DFT results

In4SbAs3 [P-43m] | PET-MAD-S 1.6 (machine-learned potential) | bulk modulus 52 GPa
C3Ge5Si8 [Pm], at 8 GPa | PET-OMat-S (machine-learned potential) | volume 16 Å³/atom